Simulation summary

Pb2Sn2HgS5 (space group Cm), Cm order with 38% unlike pairs by PBEsol → relative energy vs. the Cm ordering with 14% heteroatomic pairs 0.448 meV/atom